Simulation summary

Formula & Symmetry & System & Method & Remark & Formation energy [eV] \\
\hline
ZrPtSe$_{2}$Te$_{2}$ & P3m1, trigonal & neutral Zr-on-Pt antisite (next to 3 Se and 3 Te), 36-atom supercell, elemental reference states & rev-vdW-DF2 & doubtful: it includes the strain energy of another functional's geometry & -1.52 \\
CdIn$_{2}$Se$_{4}$ (cadmium indium selenide) & I$\bar{4}$2m, tetragonal & neutral missing In atom (site 2 of 2), 28-atom supercell, elemental reference states & r²SCAN & - & 4.21 \\
LiH3NI & P21 & neutral Ar interstitial, 48-atom cell, from the pure elements & r2SCAN+D3(BJ) & - & 0.84 \\
BaMg$_{4}$Pd & Pmma, orthorhombic & neutral missing Pd atom, 24-atom supercell, elemental reference states & SG4 & doubtful: it includes the strain energy of another functional's geometry & 1.92 \\